Simulation summary

amorphous InGaZnO$_4$ surface bearing 6.9 OH groups per nm², reaction HfCl4 → HfCl3* + Cl*, 10 Pa gas pressure, 1.16 nm² cell / transition-state theory on rev-vdW-DF2//r2SCAN+rVV10 (remark: this method missed its lab check on sticking probabilities; a lower path may exist; an unconfirmed saddle; includes a rearrangement of the surface; one patch of a glass that a learned potential made; other bonds change too; the adsorbed molecule has a nearly broken bond; the product can fall back, so it assumes a further step that takes 1 s; the slab has a lower form; with estimated vibrations) / common logarithm of the net per-site reaction rate in s⁻¹ at 150 °C, competition from other reactions ignored: -2.1 / common logarithm of the net per-site reaction rate in s⁻¹ at 250 °C, competition from other reactions ignored: 0.0 / common logarithm of the net per-site reaction rate in s⁻¹ at 350 °C, competition from other reactions ignored: 0.2 / common logarithm of the net per-site reaction rate in s⁻¹ at 450 °C, competition from other reactions ignored: 0.3